* C (Fd-3m), ordered alloy with Sn on 1 of 16 C sites, neutral C15Sn cell of symmetry F-43m, in tension along [111], other stresses relaxed: r2SCAN lateral strain normal to both the tensile axis and [1-10] at 1% elongation -0.2 %, lateral strain normal to both the tensile axis and [1-10] at 2.5% elongation -0.6 %, lateral strain normal to both the tensile axis and [1-10] at 3.8% elongation -0.9 %, lateral strain normal to both the tensile axis and [1-10] at 4.4% elongation -1.0 %, lateral strain normal to both the tensile axis and [1-10] at 5% elongation -1.2 %, lateral strain normal to both the tensile axis and [1-10] at 5.6% elongation -1.4 %
* AlN (P6_3mc, no. 186), wurtzite, uniaxial tension along [2-1-10], all other stress components relaxed: r2SCAN lateral strain normal to both the tensile axis and [0001] at 15% elongation -5.2 %, lateral strain normal to both the tensile axis and [0001] at 16.5% elongation -5.8 %, lateral strain normal to both the tensile axis and [0001] at 17% elongation -6.1 %, lateral strain normal to both the tensile axis and [0001] at 17.5% elongation -6.2 %, lateral strain normal to both the tensile axis and [0001] at 17.8% elongation -6.0 %
* Ru (P6_3/mmc, no. 194), relaxed [0001] tensile loading at a fixed hydrostatic pressure of 8 GPa, with the pressurized crystal as the stress and strain reference: r2SCAN ε_trans along [2-1-10] at ε_axial = +1% -0.2 %, ε_trans along [2-1-10] at ε_axial = +2.5% -0.6 %, ε_trans along [2-1-10] at ε_axial = +5% -1.0 %, ε_trans along [2-1-10] at ε_axial = +7.5% -1.4 %
* Si (Fd-3m, no. 227), periodically ordered alloy containing 1 Ge_Si per 2 Si lattice sites, F-43m SiGe cell, zero net charge, [111] tensile loading, transverse and shear stresses relaxed: r2SCAN lateral strain normal to both the tensile axis and [1-10] at 15% elongation -1.2 %, lateral strain normal to both the tensile axis and [1-10] at 17.5% elongation -1.3 %, lateral strain normal to both the tensile axis and [1-10] at 20% elongation -1.4 %, lateral strain normal to both the tensile axis and [1-10] at 22.5% elongation -1.5 %